{"compound": "solid La(C9H15O2)3(bipy) (C9H15O2 has SMILES CC(C)C(=O)C=C([O-])C(C)C)", "system": "hypothetical molecular crystal, P-1, primitive cell containing 4 f.u., structure prototype: the Er analog", "method": "rev-vdW-DF2", "mean La-O bond length [Å]": 2.464, "mean La-N bond length [Å]": 2.732, "shortest intermolecular O-H contact [Å]": 2.26, "shortest intermolecular C-H contact [Å]": 2.59, "shortest intermolecular H-H contact [Å]": 2.17, "shortest intermolecular La-C contact [Å]": 4.03}
{"compound": "gas-phase silylation reaction Sn(N(CH3)2)4 + SiH4 → Sn(N(CH3)2)3(SiH3) + HN(CH3)2", "method": "PW6B95-D3(BJ)//ωB97X-D3(BJ)", "remark": "not checked against measurements", "reaction enthalpy at 298 K [kJ/mol]": -24.1}
{"compound": "the gas-phase dissociative ionization e⁻ + SeMe(NiPr2) → SeMe + NiPr2⁺ (rearranged) + 2 e⁻", "method": "ωB97M-V//ωB97X-D3(BJ)", "remark": "not checked against measurements", "thermochemical threshold energy at 0 K [eV]": 6.53}
{"compound": "the reaction SiH3Cl* → SiH2Cl* + H* on Si-terminated NiSi2(111) precovered with 1.7 PF3 per nm²", "system": "1.15 nm² cell", "method": "harmonic transition-state theory on RPBE//rev-vdW-DF2", "remark": "an adsorbed state may be short-lived", "log10 of the backward rate constant in s⁻¹ (300 °C, per site at unit coverages)": -0.2}
{"compound": "C (carbon)", "space_group": "Fd-3m", "system": "Al_{C}–B_{C}, defect charge -1, point group C3v", "method": "PBEsol at r2SCAN's lattice", "mean distance from B to 3 C neighbours (for the defect's B) [Å]": 1.532}
{"compound": "Co (cobalt metal)", "space_group": "P63/mmc", "system": "step edge parallel to [1-210] (vicinal tilt toward (10-10)) between (10-11) terraces, monolayer-high step on the unreconstructed (40-43) vicinal surface, 17.0 Å wide terraces with closely spaced top two planes, edge termination second lowest in PBEsol energy, with 6-fold coordinated Co as its least coordinated atom", "method": "GGA-PBEsol", "remark": "the same calculation in r2SCAN+rVV10 missed its lab check; depends on the convention for the terraces' area, here their perpendicular projection", "step formation energy per period [meV]": 497, "step formation energy per length [meV/Å]": 202.3}
{"compound": "gas-phase protolysis SiH(N(CH3)2)(OCH3)2 + CH3OH → Si(N(CH3)2)(OCH3)3 + H2", "method": "PBE0-D3(BJ)//ωB97X-D3(BJ)", "reaction enthalpy at 298 K [kJ/mol]": -103.0}
{"compound": "ordered GeSe0.75S0.25", "space_group": "P-1", "system": "Ta_{Ge} center, ordered alloy, Wyckoff position 2i with 1 S and 2 Se neighbors at an average distance of 2.53 Å", "method": "r2SCAN+rVV10", "Bader charge of the Ta atom (defect charge +3) [e]": 1.86, "Bader charge of the Ta atom (defect charge +2) [e]": 1.71, "Bader charge of the Ta atom (defect charge +1) [e]": 1.52, "Bader charge of the Ta atom (defect charge 0) [e]": 1.36, "Bader charge of the Ta atom (defect charge -1) [e]": 1.34, "Bader charge of the Ta atom (defect charge -2) [e]": 1.29}
{"compound": "TiSi (titanium monosilicide)", "space_group": "Pnma", "system": "Ge_{Si} center, Δμi ≤ 0 and vacancy E_f ≥ 0 as the only bounds on the rich limits, no limits from other compounds", "method": "PBEsol on r2SCAN geometries", "remark": "not checked against measurements", "solution energy (Ti-rich, Ge from bulk Ge) [eV]": -1.31, "solution energy (Si-rich, Ge from bulk Ge) [eV]": 0.40}
{"compound": "Al(CH3)3(ads) → Al(CH3)2(ads) + CH3(ads) on RuAl(100) (Al termination, F precoverage 13.0 nm⁻²)", "system": "lateral cell area: 1.07 nm²", "method": "rev-vdW-DF2", "remark": "this method missed its lab check on clean surfaces' barriers; the surface itself rearranges; the layer rearranges into a higher form than its reference, and a lower one may exist; any barrier to entering the layer is left out; an earlier saddle may be higher", "energy of the transition state relative to the gas-phase reactant [eV]": -0.94}
{"compound": "the transition state of the gas-phase abstraction Al(CH3CH(CH3)O)(CH3)2 + NH2 → Al(CH3CH(CH3)O)(CH2)(CH3) + NH3", "system": "doublet path", "method": "ωB97X-D3(BJ)", "magnitude of the imaginary frequency [cm-1]": 1472, "Al-N distance (additional bond between the two reactants) [Å]": 1.91, "Al-N Mayer bond order (additional bond between the two reactants)": 0.75, "total Hirshfeld charge on the first reactant's atoms [e]": 0.05, "net spin population on the first reactant's atoms": 0.91}
{"compound": "α-aluminium oxide", "system": "Si_{Al}–V_{Al}, C3 geometry, q = 0", "method": "PBEsol at r2SCAN's lattice", "mean distance from Si to 3 O neighbours (for the defect's Si) [Å]": 1.766}